Q: What does r2SCAN give for TaSn2 (I4/mcm)?
A: The ε1 at 633 nm is 2.4 and the imaginary part of the dielectric function at 633 nm is 19.

Task: estimate the r2SCAN result for La2Ag4InSn3 (P-4m2).
Answer: product of resistivity and electron mean free path along the least favourable axis 36.1 ×10⁻¹⁶ Ω m²

Task: estimate the r2SCAN result for HfZrRhCu (Amm2).
Answer: spectral reflectance R(λ) at 450 nm 46 %, spectral reflectance R(λ) at 550 nm 50 %, spectral reflectance R(λ) at 633 nm 55 % and spectral reflectance R(λ) at 650 nm 56 %

Q: What does r2SCAN+rVV10 give for Ba2SnS4 (Pna2_1)?
A: The mean Bader effective charge QB of Ba is 1.53 e, the mean Bader effective charge QB of Sn is 1.58 e and the mean Bader effective charge QB of S is -1.16 e.

Q: What does r2SCAN give for ZrNiAg (P4/nmm)?
A: The imaginary dielectric function ε2 (interband only) at 0.5 eV is 14, the imaginary dielectric function ε2 (interband only) at 0.75 eV is 10, the imaginary dielectric function ε2 (interband only) at 1 eV is 14, the imaginary dielectric function ε2 (interband only) at 1.25 eV is 17, the imaginary dielectric function ε2 (interband only) at 1.5 eV is 21 and the imaginary dielectric function ε2 (interband only) at 2 eV is 22.

Q: What does r2SCAN give for Tl2FePu3O12 (C2/m)?
A: The hole effective mass along a direction 17° from [101] is 3.2 m₀, the hole effective mass along [010] is 5.0 m₀ and the hole effective mass along a direction 15° from [10−1] is 9.9 m₀.

Q: What does r2SCAN give for Yb2Ge (Pnma)?
A: The mean interband ε″ (800–2500 nm) is 23.

Task: estimate the r2SCAN+U result for RaMn(SO4)2 (C2/m).
Answer: average Bader volume of Ra 29.0 Å^3, average Bader volume of Mn 10.0 Å^3, average Bader volume of S 3.6 Å^3 and average Bader volume of O 16.3 Å^3

Task: estimate the r2SCAN result for HfZrRuIr (F-43m).
Answer: imaginary dielectric function ε2 (interband only) at 3 eV 16 and imaginary dielectric function ε2 (interband only) at 5 eV 14

Task: estimate the r2SCAN result for Fe3Ni6Rh (P2_1/m).
Answer: D(EF) 0.68 per eV per atom

Task: estimate the r2SCAN result for Y3Ir2Ga9 (Immm).
Answer: plasma frequency 2.91 eV, √⟨v_F²⟩ 4.75 ×10⁵ m/s, product of electrical resistivity ρ and carrier mean free path λ 31.2 ×10⁻¹⁶ Ω m², smallest intraband plasma frequency 2.76 eV, maximum Drude plasma frequency 3.18 eV and figure of merit ρλ along the optimal transport axis 27.7 ×10⁻¹⁶ Ω m²

Task: estimate the r2SCAN result for Mg2Hf2Pt3 (R-3m).
Answer: mean Bader effective charge QB of Mg 1.55 e, mean Bader effective charge QB of Hf 1.82 e and mean Bader effective charge QB of Pt -2.25 e

Q: What does r2SCAN give for ZrCo2Ni4 (I4/mmm)?
A: The unscreened Drude ħω_p is 3.90 eV, the lowest of the three principal unscreened plasma energies is 3.82 eV, the energy of the lowest-lying plasmon is 13.70 eV, the Q_LSP (−ε′/ε″) at 633 nm is 0.17, the fraction of incident sunlight absorbed by an opaque specimen is 34 % and the luminous transmittance T_lum for a 10 nm thin film is 16 %.

Task: estimate the r2SCAN result for BaIn (Cmcm).
Answer: zz component of the In electric-field-gradient tensor in its principal axis system 3.74 ×10²¹ V/m², indium electric field gradient (EFG) asymmetry parameter 0.63, magnitude of the In quadrupole coupling constant 69.9 MHz and highest zero-field quadrupole resonance frequency of the In nuclei 11.3 MHz

Q: What does r2SCAN give for TiCoNi (P-3m1)?
A: The ΔHf is -0.25 eV/atom.

Task: estimate the r2SCAN+rVV10 result for In2USnTe4 (P2/m).
Answer: product of resistivity and electron mean free path along the least favourable axis 87.9 ×10⁻¹⁶ Ω m²